First-principles data

argutite (GeO2), N_O by r2SCAN → unpaired-electron count n_unp at a net charge of 0 1, unpaired-electron count n_unp at a net charge of -1 0.0, N site-projected magnetic moment inside the PAW augmentation sphere, defect charge 0 0.61 μB
SiH(NMe2)3 adsorbed on α-cristobalite SiO2(101) with 2.4 OSiMe3 and 2.4 OH per nm², coverage 0.61 per nm², intact by r2SCAN+rVV10 (remark: not checked against measurements; distant slab atoms move, so it may depend on the cell's size; one of several forms of this termination) → E_ads (negative for stable adsorption) -0.75 eV
gas-phase reaction Sb(NiPr2)3 → Sb(NiPr2)2 + NiPr2 by ωB97M-V//PBE0-D3(BJ) (remark: not checked against measurements) → BDE at 298 K 203.0 kJ/mol, ΔG (298 K, 1 bar) 134 kJ/mol, ΔG (500 K, 1 bar) 86 kJ/mol, ΔG (700 K, 1 bar) 41 kJ/mol
AlN (wurtzite), Zn content 4.17% and Ge content 4.17% of cation sites, stress-free, one quasi-random Al44Zn2Ge2N48 cell by PBEsol (remark: not checked against measurements) → lattice parameter a 3.118 Å, cell parameter c 5.004 Å
HF2⁻ attack on an Al(OH)F(H2O)-OAl(OH)2(H2O) cluster representing Al2O3 with Al–O bond rupture in aqueous medium, 3 further explicit waters, etchant at 1 mol/L, a path on which the metal first binds the new group by ωB97M-V/C-PCM//B3LYP-D4 (remark: this method missed its lab check; includes the metal's uptake of water; the metal may hold too few waters; forms with a further bridge, which can be much lower, were left out) → free energy of the pre-reaction complex with respect to the isolated reactants at 25 °C -9.2 kJ/mol, G(TS1) − G(separated reactants) for Al–F bond formation with H transfer at 25 °C -1.4 kJ/mol, relative free energy ΔG of IM1 at 25 °C (bond still intact, new ligand other than water at the metal centre, separated reactants taken as zero) -76.9 kJ/mol, Gibbs energy of the Al–F bond-forming transition state (TS2) at 25 °C measured from the reactants at infinite separation -53.5 kJ/mol, free energy of intermediate 2, with the bond unbroken and a new non-aqua ligand on the metal centre, relative to the isolated reactants at 25 °C -105.6 kJ/mol, TS3 free energy vs. free reactants (Al-O bond rupture, 25 °C) -67.9 kJ/mol
W(110)/m-HfO2(001) (P21/c)/W(110) capacitor under short-circuit boundary conditions, 8 cation planes thick, clamped to the polar phase's lattice, twofold axis a along the polar phase's long axis, bcc W strained to fit the film, abrupt single-domain model by r2SCAN+rVV10 (remark: not checked against measurements) → lowest eigenvalue of the in-plane strain tensor of the electrode matched to the film (tension positive) -0.1 %, maximum principal strain of the electrode matched to the film (tensile positive) 1.7 %
Si3N4 on the polar faces of GaN, N atom (bonded to 2 Si at 1.77 to 1.80 Å and 1 Ga at 1.99 Å; 2.7 Å from the defect's centre; 1.3 Å into the amorphous Si3N4 from the interface at the Ga face (0001) of GaN) at an N vacancy (charge +1; 1.5 Å into the amorphous Si3N4 from the interface at the Ga face (0001) of GaN) in a stack by r2SCAN ΔSCF on HSE06 geometries (remark: atoms' shifts narrowly missed their lab check; one small model of the interface; a bond of the stack has broken; includes this model's interface dipole) → N 1s XPS peak shift towards higher binding energy from the mean peak position inside defect-free GaN 0.14 eV
OH-functionalized amorphous InGaZnO4 (6.9 groups/nm²), reaction O-H* + BCl3 → O-BCl2* + HCl (first ligand exchange), 1.16 nm² cell by r2SCAN+rVV10 (remark: includes a rearrangement of the surface; one patch of a glass that a learned potential made; other bonds change too) → ΔE_ZPE for reactant adsorption before reaction 0.02 eV
WC-type NbN in P-6m2 by PBEsol + Boltzmann transport with electron-phonon scattering (remark: the same calculation in r2SCAN missed its lab check on Hall coefficients for a constant mean free path) → weak-field ordinary Hall coefficient at 295 K with the magnetic field along the a axis 52.3 ×10⁻¹⁰ m³/C, low-field ordinary RH (295 K, H ∥ c) 31.4 ×10⁻¹⁰ m³/C, orientation-averaged normal Hall coefficient at 295 K (low field, negative for n-type conduction) 45.3 ×10⁻¹⁰ m³/C, μ_Hall (295 K, e-ph scattering only, from direction-averaged quantities) 150 cm²/Vs
antipolar Pbca phase of ZrO2 with Sc substituted on 12.5% of the cation sites and 3.12% of the O sites vacant for charge compensation, stress-free, one quasi-random Zr28Sc4O62 cell by r2SCAN+rVV10 (remark: not checked against measurements) → short lattice constant of the pseudocubic cell 5.043 Å, pseudocubic lattice parameter bpc, with apc ≤ bpc ≤ cpc 5.110 Å, length of the longest pseudocubic cell edge 5.219 Å
dissociation step *C2H5 → *CH3 + *CH2 on the (10-11) facet of Ru by optB88-vdW//rev-vdW-DF2 (remark: the same calculation in rev-vdW-DF2 missed its lab check) → transition-state energy relative to the adsorbed reactant 0.94 eV
O-deficient site (V_O) with added S close to the a-HfO2/a-InGa3Zn2O8 interface, 0.7 Å into the amorphous InGa3Zn2O8 from interface 1 by HISS (remark: one site in one model; a nearby site is lower; a lower state of another sort isn't counted; a lower structure may be missing; includes a wider rearrangement of the stack; not checked against measurements) → passivation reaction energy (negative if exothermic) exchanging atoms with orthorhombic S8 (Fermi level at mid-gap of amorphous InGa3Zn2O8) -2.08 eV, passivation reaction energy using H2S as the source and giving off H2 (negative for exothermic), with EF at mid-gap of amorphous InGa3Zn2O8 -1.58 eV